First-principles data

Task: estimate the PBEsol result for a strontium substitutional on barium in BaCuSn (P4/nmm) (1 out of 8).
Answer: substitution energy -0.03 eV